First-principles data

compound; space group; system; functional; remark; result
CdZn2SSe2; I-4m2; neutral Se vacancy, 30-atom cell, from the pure elements; DFT-HSE06; doubtful: it includes the strain energy of another functional's geometry; defect formation energy 2.73 eV
Ti4Zr; I4/m; (001) face, 8.3 Å thick layer; DFT-PBEsol; -; work function 4.03 eV
Rh2Ti2Y; I4/mmm; neutral Rh vacancy (VRh), supercell size: 25 atoms; DFT-HSE06; -; density of states within about 0.4 eV of the Fermi level 0.793 states/eV per atom
La3Ni2Si3; Cmcm; -; DFT-PBEsol; -; lowest optical phonon at the zone centre (negative if imaginary) 45.58 cm⁻¹
AsBi3S3; P2_1/m; As-site Sn (SnAs), 1 of 4 replaced; TPSS; doubtful: it includes the strain energy of another functional's geometry; substitution energy 1.28 eV
AsCu3Se4; I-42m; Cu-site Sc (ScCu) (site 1 of 2), 1 of 12 replaced; DFT-HSE06; doubtful: it includes the strain energy of another functional's geometry; substitution energy -2.30 eV
AsBiO5Pb; P-1; -; r2SCAN+rVV10; -; volume 15.4 Å³/atom
In3Te4; R-3m; Cl substituting for Te (3-fold site), 1 in 16; OFR2; doubtful; density of states within about 0.4 eV of the Fermi level 0.252 states/eV per atom
RuNi2Cu; R3m; (11-20) surface, 7.7 Å film; DFT-HSE06; -; calculated band gap 0.00 eV
LaPtI; P-3m1; sheet, 1 layer; PET-MAD-S 1.6+D3(BJ) (machine-learned potential); -; cleavage energy 0.25 J/m2
IrNiTaZn; I-4m2; Ir-site Cu (CuIr), 1 of 8 replaced; DFT-PBEsol; -; density of states within about 0.4 eV of the Fermi level 0.540 states/eV per atom
VMnCoSi; F-43m; (110) surface, 4.0 Å film; vdW-DF; doubtful; work function 4.38 eV
BaPdP; I41md; (100) surface, 8.7 Å film; DFT-PBEsol; -; work function 2.82 eV
Ir4Mg; I4/m; -; PET-MAD-S 1.6 (machine-learned potential); -; energy of formation -0.14 eV/atom
BaAl2Te4; P4/nbm; (100) surface, 4.2 Å film; DFT-HSE06; -; calculated smallest direct gap 2.910 eV
F2KO2P; Pnma; P-site Si (SiP), 1 of 4 replaced; DFT-r2SCAN; -; substitution energy 0.94 eV
PdZrWSe6; -; sheet; DFT (LDA); doubtful; work function 5.72 eV
CdHg2S6Zn3; P3m1; -; DFT-r2SCAN; -; "lattice constant a 3.970 Å; lattice constant c 19.82 Å"
HfS6TiZr; P3m1; S-site P (PS) (site 1 of 6), 1 of 24 replaced; r2SCAN+D3(BJ); -; substitution energy 2.95 eV
RhSb3Se8; R-3m; -; HSE06+D3(BJ); -; density of states within about 0.4 eV of the Fermi level 0.306 states/eV per atom
Fe3Ni5Pt2; P4/mmm; Ni-site Al (AlNi) (site 2 of 3), x_Al = 20%; WC; doubtful; "density of states within about 0.4 eV of the Fermi level 1.285 states/eV per atom; spin polarisation near the Fermi level -5.35 %; net spin moment of the cell 1.649 μB; largest spin moment on one atom 2.762 μB"
GeS3Si; P2_1/c; 2D form, 1-layer-thick film; rVV10; -; electron affinity 3.69 eV
CoLa3; Pnma; -; r2SCAN+rVV10; -; density of states within about 0.4 eV of the Fermi level 1.036 states/eV per atom
Al3AsGa3P5; P1; -; DFT-HSE06; -; "density 3.449 g/cm³; mean distance to the nearest neighbour 2.374 Å; lattice constant a 5.507 Å; lattice constant b 6.740 Å; lattice constant c 7.785 Å; mean distance from Ga to its 4 nearest neighbours 2.386 Å"
post-perovskite CoF3Na; -; F-site Cl (ClF) (site 1 of 2), 1 of 18 replaced; DFT-HSE06; -; "net spin moment of the cell 18 μB; largest spin moment on one atom 2.738 μB"
Ca2Ga2Sr; I4/mmm; (100) face, 7.3 Å thick layer; vdW-DF; -; density of states within about 0.2 eV of the Fermi level 0.865 states/eV per atom
SnGe4Si9; R3m; neutral Si vacancy (site 8 of 9), 42-atom cell; DFT-r2SCAN; -; "mean outward shift of the defect site's first shell of neighbours -0.559 Å; largest shift of a host atom 2.123 Å"
MgSnGe2O6; C2/c; (001) surface, 8.0 Å film; DFT-r2SCAN; -; surface energy 0.92 J/m2
Ge2Nb3; P4/mbm; (100) face, 3.4 Å thick layer; DFT-HSE06; -; density of states within about 0.2 eV of the Fermi level 0.648 states/eV per atom
Tl2PtCl5Br; I4mm; neutral Pt vacancy, 36-atom cell, from the pure elements; GAM; doubtful: it includes the strain energy of another functional's geometry; defect formation energy 3.19 eV
GeMgY; I4/mmm; (001) face, 22.7 Å thick layer; DFT-r2SCAN; -; work function 2.92 eV
Pd4As; P-421c; (001) surface, 8.5 Å film; DFT-HSE06; -; work function 4.67 eV